DFT results

otherwise hydrogen-covered silicon (001)-(2×1) surface, reaction SiHCl3(g) → SiHCl2* + Cl* (dissociative adsorption) at neighbouring atoms of two dimers in one row (bare Ge and bare Ge), periodic surface cell, 2.36 nm²; transition-state theory on r²SCAN+rVV10 (remark: this method missed its lab check on barriers); base-10 logarithm of the rate constant (s⁻¹) at 800 °C, with the adsorbed state as the initial state: 10.5; base-10 logarithm of the rate constant (s⁻¹) at 1000 °C, with the adsorbed state as the initial state: 10.7
otherwise H-covered Si(001)-2×1, reaction SiH3CH3(g) → SiH2CH3* + H* (dissociative adsorption) at neighbouring atoms of two dimers in one row (bare Si and bare Si), 2.36 nm² cell; transition-state theory on HSE06-D3(BJ)//r²SCAN+rVV10 (remark: r2SCAN+rVV10 missed its lab check on barriers); base-10 logarithm of the rate constant (s⁻¹) at 800 °C, with the adsorbed state as the initial state: 11.7; base-10 logarithm of the rate constant (s⁻¹) at 1000 °C, with the adsorbed state as the initial state: 11.8